| crystal | symmetry | case | method | remark | result |
|---|---|---|---|---|---|
| alpha-aluminum oxide | - | vacant O site paired with a N dopant on an O site, charge +2, spin 1/2, about C1 symmetry, nucleus: O with 4 Al at 1.83 to 2.02 Å, 2.6 Å from the atom with the most spin | PBEsol on HSE06 geometries | - | ¹⁷O Fermi contact term -8.29 MHz; axial component of the ¹⁷O hyperfine tensor, (A∥ − A_iso)/2 -7.35 MHz; ¹⁷O nuclear quadrupole coupling e²Qq/h 2.30 MHz; site spin magnetisation (Voronoi-cell integration) 0.043 electrons |
| monoclinic hafnia | P2₁/c, monoclinic | Fe interstitial defect, charge 0, spin 1, about C1 symmetry, nucleus: O with 3 Hf at 2.06 to 2.18 Å, 2.52 Å from the atom with the most spin | r²SCAN on HSE06 geometries | in a test radical the isotropic part was over 25% off the all-electron value | ¹⁷O Fermi contact term -12.1 MHz; axial component of the ¹⁷O hyperfine tensor, (A∥ − A_iso)/2 -2.70 MHz |
| α-quartz SiO2 | P3221 | interstitial O, charge -1, spin 1/2, about C1 symmetry, nucleus: O with 2 Si at 1.69 to 1.80 Å, part of the defect, 1.98 Å from the atom with the most spin | r²SCAN on HSE06 geometries | in a test radical the isotropic part was over 25% off the all-electron value | ¹⁷O Fermi contact term -46.3 MHz; axial component of the ¹⁷O hyperfine tensor, (A∥ − A_iso)/2 -80.5 MHz |
| IGZO (InGaZnO₄) | P2/m, monoclinic | F interstitial defect paired with a F dopant on an O site, Ga and Zn ordered in rows, charge +2, spin 1, on the O site with 2 Ga and 2 Zn at a mean 1.99 Å, about C1 symmetry, nucleus: O with 1 Ga at 1.94 Å and 2 Zn at 2.05 Å, with the most spin | PBEsol on HSE06 geometries | the defect's images may have set the spin's place | ¹⁷O Fermi contact term -11.0 MHz; axial component of the ¹⁷O hyperfine tensor, (A∥ − A_iso)/2 -34.4 MHz; ¹⁷O nuclear quadrupole coupling e²Qq/h -5.38 MHz; site spin magnetisation (Voronoi-cell integration) 0.452 electrons |